Simulation summary

| formula | system | method | result |
|---|---|---|---|
| protonolysis intermediate (Ta(OH)$_3$Cl$_2$ + H$_2$O → Ta(OH)$_4$Cl + HCl, gas phase) | singlet, whose only reacting bonds are the old H-O and the new Ta-O, off the path | ωB97X-D3(BJ) | interatomic distance R(Ta-Cl) for the bond cleaved during the reaction 3.52 Å; Ta-Cl Mayer bond order (bond broken by the reaction) 0.15; interatomic distance R(H-O) for the bond cleaved during the reaction 1.05 Å; H-O Mayer bond order (bond broken by the reaction) 0.73; d(Ta–O) for the bond formed by the reaction 2.17 Å; Ta–O Mayer BO (bond made in the reaction) 0.53 |
| pre-reactive complex for the protonolysis reaction TaCl$_5$ + PH$_3$ → Ta(PH$_2$)Cl$_4$ + HCl in the gas phase | multiplicity: singlet | ωB97X-D3(BJ) | interatomic distance R(Ta-Cl) for the bond cleaved during the reaction 2.32 Å; Ta-Cl Mayer bond order (bond broken by the reaction) 1.12; interatomic distance R(H-P) for the bond cleaved during the reaction 1.41 Å; H-P Mayer bond order (bond broken by the reaction) 0.95; d(Ta–P) for the bond formed by the reaction 2.66 Å; Ta–P Mayer BO (bond made in the reaction) 0.59 |
| first-order saddle point on the gas-phase protolysis pathway from Ta(NH$_2$)Cl$_4$ + NH$_3$ to Ta(NH$_2$)$_2$Cl$_3$ + HCl | reaction path with spin multiplicity 1 | ωB97X-D3(BJ) | bond-breaking Ta···Cl distance 3.27 Å; Ta-Cl Mayer bond order (breaking bond) 0.21; bond-breaking H···N distance 1.79 Å; H-N Mayer bond order (breaking bond) 0.10; Ta···N separation in the nascent bond 2.04 Å; Mayer bond order of the forming Ta-N bond 0.98 |